DFT results

Task: estimate the DFT-PBEsol result for Ba2 Bi2 O2 Se3 (C2/m) (uniaxially strained by +1.5% along [010]).
Answer: orientationally averaged effective hole mass (harmonic average) 0.448 m_e, strain energy 1.196 meV per atom and uniaxial tensile stress (negative in compression) 1.029 GPa

Task: estimate the DFT-PBEsol result for thortveitite (Sc2Si2O7) (C2/m) (+1% biaxial strain in the (001) plane) (remark: doubtful: the differences between the cells may be largely numerical noise or rounding).
Answer: orientationally averaged effective hole mass (harmonic average) 3.008 m_e

Task: estimate the GFN1-xTB (tight binding) result for WMoS2Se2 (P-6m2) (-0.75% uniaxial strain along [1-100]).
Answer: orientationally averaged effective hole mass (harmonic average) 1.064 m_e, strain energy 0.524 meV per atom and uniaxial tensile stress (negative in compression) -1.218 GPa

Q: What does DFT-r2SCAN give for La1 O7 Sc1 Si2 (C2) (under biaxial strain of +0.8% in the (010) plane)?
A: The orientationally averaged effective hole mass (harmonic average) is 2.515 m_e, the strain energy is 1.156 meV per atom and the mean in-plane stress σ∥ (positive = tensile) is 2.018 GPa.

Task: estimate the AM05 result for TiSiO4 (F-43m) (started as F-43m) (remark: doubtful).
Answer: orientationally averaged effective hole mass (harmonic average) 1.653 m_e

Task: estimate the DFT (LDA) result for Ag1 O3 Ta1 (R-3c) (uniaxially strained by +0.75% along [0001]).
Answer: orientationally averaged effective hole mass (harmonic average) 1.629 m_e, strain energy 0.324 meV per atom and uniaxial tensile stress (negative in compression) 1.221 GPa

Task: estimate the GLLB-SC result for Cd1 Te2 Zn1 (P3m1) (+2% equibiaxial strain in (0001), other strain components zero).
Answer: orientationally averaged effective hole mass (harmonic average) 0.221 m_e

Q: What does WC give for Al2 Ga3 In1 N6 (Cm) (remark: doubtful)?
A: The orientationally averaged effective hole mass (harmonic average) is 0.574 m_e.

Task: estimate the DFT-PBEsol result for rock-salt SrTe (Fm-3m) (+3% equibiaxial strain in (001), other strain components zero).
Answer: orientationally averaged effective hole mass (harmonic average) 0.340 m_e, strain energy 17.21 meV per atom and mean in-plane stress σ∥ (positive = tensile) 2.374 GPa

Task: estimate the DFT (LDA) result for Cl2 K1 Na1 (P-3m1) (+1.5% equibiaxial strain in (0001), other strain components zero).
Answer: orientationally averaged effective hole mass (harmonic average) 1.254 m_e, strain energy 1.302 meV per atom and mean in-plane stress σ∥ (positive = tensile) 0.855 GPa

Task: estimate the DFT-PBE result for CsCl-type RbCl (+1% equibiaxial strain in (110), other strain components zero) (remark: doubtful).
Answer: orientationally averaged effective hole mass (harmonic average) 1.486 m_e

Q: What does DFT-r2SCAN give for Mg2Cd3Hg3S8 (P222)?
A: The orientationally averaged effective hole mass (harmonic average) is 0.367 m_e.

Task: estimate the DFT-r2SCAN result for Al5 As3 Ga1 P3 (P3m1) (+2% equibiaxial strain in (0001), other strain components zero).
Answer: orientationally averaged effective hole mass (harmonic average) 0.297 m_e, strain energy 10.63 meV per atom and mean in-plane stress σ∥ (positive = tensile) 3.764 GPa

Task: estimate the mBJ result for Al1 In1 N2 (R3m).
Answer: orientationally averaged effective hole mass (harmonic average) 0.615 m_e

Task: estimate the DFT-PBEsol result for In1 O7 Sc1 Si2 (C2).
Answer: orientationally averaged effective hole mass (harmonic average) 2.507 m_e

Task: estimate the DFT (LDA) result for Pb2 S1 Se1 (Amm2) (remark: doubtful).
Answer: orientationally averaged effective hole mass (harmonic average) 0.172 m_e

Q: What does DFT-PBE give for Hf1 O6 Pb2 Ti1 (P4mm)?
A: The orientationally averaged effective hole mass (harmonic average) is 0.514 m_e.

Q: What does DFT-PBEsol give for Ag1 Cr1 S2 (R3m) (uniaxially strained by +0.75% along [1-100]) (remark: doubtful)?
A: The orientationally averaged effective hole mass (harmonic average) is 0.750 m_e.

Task: estimate the rev-vdW-DF2 result for O3 Sn1 Sr1 (Imma) (remark: doubtful).
Answer: orientationally averaged effective hole mass (harmonic average) 1.983 m_e

Q: What does DFT-PBE give for Al2 Ca1 Hf1 O6 (Imm2)?
A: The orientationally averaged effective hole mass (harmonic average) is 1.189 m_e.

Q: What does DFT-r2SCAN give for Pt1 S8 Sn3 (R-3m)?
A: The orientationally averaged effective hole mass (harmonic average) is 1.009 m_e.

Q: What does DFT-PBE give for Pb3HgS2Se2 (Cm)?
A: The orientationally averaged effective hole mass (harmonic average) is 0.523 m_e.

Task: estimate the DFT-PBE result for Lu1 O7 Sc1 Si2 (C2) (at the lattice parameters of YLuSi2O7) (remark: doubtful).
Answer: orientationally averaged effective hole mass (harmonic average) 2.646 m_e

Task: estimate the PBEsol+D3 result for Na2 O3 Si1 (Cmc21) (under biaxial strain of +1.2% in the (010) plane) (remark: doubtful).
Answer: orientationally averaged effective hole mass (harmonic average) 3.140 m_e